According to r²SCAN, an O atom (bonded to 1 In and 2 Ga at 1.87 to 2.27 Å) in amorphous In-Ga-O with In:Ga = 3:1 (defect-free, quenched sample 5) (remark: such values missed their lab check; a learned potential made the glass) has a ¹⁷O quadrupolar coupling constant C_Q of -4.17 MHz and a ηQ of 0.84. At the r²SCAN level, an O atom (bonded to 3 In and 1 Ga; 3.44 Å from the defect) at an O vacancy with one H 2.6 Å away (charge -1; as H on metal; the missing O was bonded to 1 In, 1 Ga and 2 Zn; the metals nearest to the vacant site are Ga at 1.6 Å, In at 1.7 Å, Zn at 2.2 Å, Zn at 2.3 Å and Zn at 3.6 Å) in amorphous In-Ga-Zn oxide (In:Ga:Zn = 2:1:1) (remark: such values missed their lab check; a learned potential made the glass; metals trap two of the electrons, and in HSE06 such forms are almost never as stable as charge +1) shows a ¹⁷O quadrupolar coupling constant C_Q of -2.74 MHz and a ηQ of 0.53. According to r²SCAN, an O atom (bonded to 3 Ga at 1.86 to 1.94 Å) in amorphous Ga-Zn-O with Ga:Zn = 2:1 (defect-free, quenched sample 3) (remark: such values missed their lab check; a learned potential made the glass) has a ¹⁷O quadrupolar coupling constant C_Q of 6.40 MHz and a ηQ of 0.21. According to LAK on r2SCAN geometries, an O atom (bonded to 1 Ga and 2 Zn; 3.21 Å from the defect) at interstitial H (charge +1; as a hydroxyl; nearest metals Ga at 2.4 Å, In at 2.6 Å, Zn at 2.7 Å, Ga at 2.9 Å and Zn at 3.4 Å) in a-InGaZnO4 at a low density of 5.24 g/cm³ (remark: such values missed their lab check; a learned potential made the glass) has a ¹⁷O quadrupolar coupling constant C_Q of 4.21 MHz.